First-principles data

compound & symmetry & case & functional & remark & E_surf [J/m^2] & measured \\
\hline
CaKRbH4 & I4mm, tetragonal & (100) surface plane, 6.6 Å thick layer & PET-OMAD-S (machine-learned potential) & - & 0.3 & - \\
Rh3Pd & I4/mmm & (100) surface, 3.8 Å film & MACE-MPA-0 (machine-learned potential) & - & 1.9 & - \\
Sc2AsS & R-3m & (10-10) surface, 10.8 Å film & DFT (r2SCAN) & - & 1.6 & - \\
PdGdSb & P63mc, hexagonal & (10-10) surface plane, 3.9 Å thick layer & DFT-PBEsol & - & 1.3 & - \\
Sn3IrLa3Ge2 & P-62m, hexagonal & (10-10) surface plane, 13.2 Å thick layer & DFT-PBEsol & doubtful: the cells may differ in a second way, such as a distortion that only some of them made, so their differences needn't come from the stated change & 0.7 & - \\
VInMgCl6 & P312, trigonal & (11-20) surface plane, 9.5 Å thick layer & DFT (r2SCAN) & doubtful: the reference from which the result counts may be unsound & 0.2 & - \\
Al & I4/mmm & (110) surface, 22.0 Å film & optB86b-vdW & doubtful: it includes the strain energy of another functional's geometry & 1.1 & Al (fcc, Fm-3m): mean surface energy 1.169 J/m² (polycrystal, ultrasonic measurement) \\
α-cuprous aluminum tetrabromide & - & (101) surface plane, 5.0 Å thick layer & PBEsol+D3(BJ) & doubtful: it includes the strain energy of another functional's geometry & 0.2 & - \\